DFT results

r²SCAN predicts that tantalum impurity atoms dissolved in cubic HfN [Fm3̄m, no. 225] (rich limits set by the pure elements or spontaneous vacancies, ignoring other compounds) (remark: not checked against measurements) has an equilibrium activation energy for diffusion by the interstitial mechanism, relative to its most stable site (Hf-rich limit) of 12.14 eV and an equilibrium activation energy for diffusion by the interstitial mechanism, relative to its most stable site (N-rich limit) of 13.03 eV.
RPBE on r2SCAN geometries gives dissolved Ru in Ta2N [P-31m] (rich limits set by the pure elements or spontaneous vacancies, ignoring other compounds) (remark: not checked against measurements; a lower, disordered structure isn't counted; this route is in doubt) an equilibrium activation energy for diffusion by the interstitial mechanism, relative to its most stable site (Ta-rich limit) of 5.10 eV and an equilibrium activation energy for diffusion by the interstitial mechanism, relative to its most stable site (N-rich limit) of 6.27 eV.
r²SCAN gives copper impurity atoms dissolved in cubic Ta [Im3̄m, no. 229] (remark: this method missed its lab check) an equilibrium activation enthalpy of interstitial diffusion, with its most stable site as the zero of energy of 2.79 eV.
RPBE on r2SCAN geometries gives nickel impurity atoms dissolved in hexagonal TiB₂ [P6/mmm, no. 191] (rich limits set by the pure elements or spontaneous vacancies, ignoring other compounds) (remark: not checked against measurements; may not be converged with the cell's size; this route is in doubt) an equilibrium activation energy for diffusion by the interstitial mechanism, relative to its most stable site (Ti-rich limit) of 5.86 eV and an equilibrium activation energy for diffusion by the interstitial mechanism, relative to its most stable site (B-rich limit) of 6.01 eV.
PBEsol on r2SCAN geometries predicts that cobalt impurity atoms dissolved in hexagonal Ti₅Si₃ [P6₃/mcm, no. 193] (rich limits set by the pure elements or spontaneous vacancies, ignoring other compounds) (remark: not checked against measurements) has an equilibrium activation energy for diffusion by the interstitial mechanism, relative to its most stable site (Ti-rich limit) of 1.01 eV and an equilibrium activation energy for diffusion by the interstitial mechanism, relative to its most stable site (Si-rich limit) of 1.42 eV.
PBEsol on r2SCAN geometries predicts that aluminum impurity atoms dissolved in trigonal V₂N [P3̄1m, no. 162] (rich limits set by the pure elements or spontaneous vacancies, ignoring other compounds) (remark: not checked against measurements) has an equilibrium activation energy for diffusion by the interstitial mechanism, relative to its most stable site (V-rich limit) of 5.51 eV and an equilibrium activation energy for diffusion by the interstitial mechanism, relative to its most stable site (N-rich limit) of 7.20 eV.
optB86b-vdW on r2SCAN geometries gives dissolved Ag in NiSi [Pnma] (rich limits set by the pure elements or spontaneous vacancies, ignoring other compounds) (remark: not checked against measurements) an equilibrium activation energy for diffusion by the interstitial mechanism, relative to its most stable site (Ni-rich limit) of 4.11 eV and an equilibrium activation energy for diffusion by the interstitial mechanism, relative to its most stable site (Si-rich limit) of 3.37 eV.
optB86b-vdW on r2SCAN geometries predicts that dissolved Pt in MoSi2 [I4/mmm] (rich limits set by the pure elements or spontaneous vacancies, ignoring other compounds) (remark: not checked against measurements; may not be converged with the cell's size; this route is in doubt) has an equilibrium activation energy for diffusion by the interstitial mechanism, relative to its most stable site (Mo-rich limit) of 5.35 eV and an equilibrium activation energy for diffusion by the interstitial mechanism, relative to its most stable site (Si-rich limit) of 6.19 eV.
RPBE on r2SCAN geometries predicts that dissolved W in Ta2C [P-3m1] (rich limits set by the pure elements or spontaneous vacancies, ignoring other compounds) (remark: not checked against measurements) has an equilibrium activation energy for diffusion by the interstitial mechanism, relative to its most stable site (Ta-rich limit) of 9.76 eV and an equilibrium activation energy for diffusion by the interstitial mechanism, relative to its most stable site (C-rich limit) of 10.75 eV.
RPBE on r2SCAN geometries predicts that silver impurity atoms dissolved in orthorhombic MoN [Pnma, no. 62] (rich limits set by the pure elements or spontaneous vacancies, ignoring other compounds) (remark: not checked against measurements; the perfect host can distort, which makes this less sure; this route is in doubt) has an equilibrium activation energy for diffusion by the interstitial mechanism, relative to its most stable site (Mo-rich limit) of 8.29 eV and an equilibrium activation energy for diffusion by the interstitial mechanism, relative to its most stable site (N-rich limit) of 8.73 eV.
RPBE on r2SCAN geometries gives molybdenum impurity atoms dissolved in hexagonal TaSi₂ [P6₂22, no. 180] (rich limits set by the pure elements or spontaneous vacancies, ignoring other compounds) (remark: not checked against measurements) an equilibrium activation energy for diffusion by the interstitial mechanism, relative to its most stable site (Ta-rich limit) of 5.67 eV and an equilibrium activation energy for diffusion by the interstitial mechanism, relative to its most stable site (Si-rich limit) of 7.01 eV.
optB86b-vdW on r2SCAN geometries gives copper impurity atoms dissolved in trigonal W₂C [P3̄1m, no. 162] (rich limits set by the pure elements or spontaneous vacancies, ignoring other compounds) (remark: not checked against measurements) an equilibrium activation energy for diffusion by the interstitial mechanism, relative to its most stable site (W-rich limit) of 3.84 eV and an equilibrium activation energy for diffusion by the interstitial mechanism, relative to its most stable site (C-rich limit) of 3.91 eV.